Computed values

With the Bethe-Salpeter equation (on r2SCAN's bands), we obtain for Na3HO in Pm-3m a lowest singlet exciton binding energy from the Bethe–Salpeter equation of 0.844 eV, a first bright exciton energy above S1 of 0.000 meV, a total oscillator strength of the lowest bright exciton of 8.04 per nm³, an oscillator strength f of the lowest-energy bright exciton, maximized over light polarization of 8.0 per nm³ and an exciton singlet–triplet splitting of 196.9 meV.

Calculations on NaLi2VO4 in Pmn21 (gap: G0W0) with the Bethe-Salpeter equation (on r2SCAN's bands) yield a lowest singlet exciton binding energy from the Bethe–Salpeter equation of 2.965 eV, a first bright exciton energy above S1 of 381 meV, an energy of the first non-dark singlet exciton relative to the lowest singlet of 381 meV, a total oscillator strength of the lowest bright exciton of 0.21 per nm³, an oscillator strength f of the lowest-energy bright exciton, maximized over light polarization of 0.6 per nm³ and an exciton singlet–triplet splitting of 315.2 meV.